BN (No. 216), C replacing B (C_B), neutral, 1 unpaired electron by r²SCAN → on-site IFC of C (softest axis) 19.5 eV/Å², intermediate principal value of the onsite force-constant tensor Φii of the carbon atom 44.2 eV/Å², on-site spring constant k_max of carbon in the direction of greatest stiffness 44.2 eV/Å²
α-Al2O3 (R-3c), C on O's site, charge -1, 1 unpaired electron by r²SCAN → on-site IFC of C (softest axis) 14.0 eV/Å², intermediate principal value of the onsite force-constant tensor Φii of the carbon atom 27.8 eV/Å², on-site spring constant k_max of carbon in the direction of greatest stiffness 35.8 eV/Å²
Ge, substitutional C atom (C_Ge), neutral by PBEsol (remark: the host's gap nearly or wholly closes in this functional; sensitive to a small gap between the defect's levels) → C self-force constant (same in all directions) 11.0 eV/Å²
MgO (Fm-3m), C on O's site, neutral, 2 unpaired electrons by PBEsol → on-site IFC of C (softest axis) 12.7 eV/Å², intermediate principal value of the onsite force-constant tensor Φii of the carbon atom 12.7 eV/Å², on-site spring constant k_max of carbon in the direction of greatest stiffness 15.1 eV/Å²
GaAs, C replacing Ga (C_Ga), charge -1 by PBEsol (remark: from a small supercell, whose images affect the defect strongly; the force constants are rough) → C self-force constant (same in all directions) 8.5 eV/Å²
InP, C replacing In (C_In), charge +1 by HSE06 → C self-force constant (same in all directions) 12.1 eV/Å²
diamond (C) by r²SCAN → C self-force constant (same in all directions) 46.2 eV/Å²
zinc blende AlP, C replacing P (C_P), charge -1 by PBEsol → C self-force constant (same in all directions) 15.5 eV/Å²